- tetragonal VIr₈ [I4/mmm], neutral vanadium on the Ir site (next to 11 Ir and 1 V), 27-atom supercell, V-rich conditions: PBEsol defect formation energy -1.30 eV
- cubic Sr₃MgP [Pm-3m], neutral Mg on the Sr site, 40-atom supercell, referenced to the pure elements: PET-OMat-S (machine-learned potential) defect formation energy 1.07 eV
- Rb4AuBr3 [Cmmm], neutral Rb vacancy (next to 1 Au and 5 Br), 32-atom cell, from the pure elements: AM05 (remark: doubtful: it includes the strain energy of another functional's geometry) defect formation energy 4.34 eV
- monoclinic Ta₄Nb₂TiC₇ [Cm], neutral Ta on the Nb site (site 2 of 2), 42-atom supercell, referenced to the pure elements: HSE06 (remark: doubtful: it includes the strain energy of another functional's geometry) defect formation energy -0.15 eV
- SrPb2Ti3O9 [Pm], neutral O vacancy (site 6 of 9), 30-atom cell, from the pure elements: MS-B86bl (remark: doubtful: it includes the strain energy of another functional's geometry) defect formation energy 4.71 eV
- ScHfGa6 [P4/mmm], neutral Hf-on-Sc antisite, 32-atom cell, from the pure elements: r2SCAN+SOC defect formation energy 0.63 eV
- trigonal V₂WMoTe₈ [P3m1], neutral missing Mo atom, 48-atom supercell, referenced to the pure elements: r2SCAN (remark: doubtful: it includes the strain energy of another functional's geometry) defect formation energy 3.30 eV
- orthorhombic CuAsSe [Pnma], neutral missing Se atom, 24-atom supercell, referenced to the pure elements: r2SCAN+SOC defect formation energy 2.05 eV
- orthorhombic RbLiBr₂ [Immm], neutral missing Li atom, 40-atom supercell, referenced to the pure elements: r2SCAN+D4 defect formation energy 4.43 eV
- tetragonal La₂ScPt₃Si₄ [P-4m2], neutral Sc on the Pt site (5-fold site), 30-atom supercell, referenced to the pure elements: PBEsol defect formation energy 2.88 eV
- tetragonal TlCuMnSe₂ [I-4m2], neutral missing Cu atom, 25-atom supercell, referenced to the pure elements: optB88-vdW (remark: not the ground state; doubtful: it includes the strain energy of another functional's geometry) defect formation energy -0.05 eV
- WPtCu [P4/nmm], neutral Pt vacancy, 54-atom cell, from the pure elements: HSE06 (remark: doubtful: it includes the strain energy of another functional's geometry) defect formation energy 3.05 eV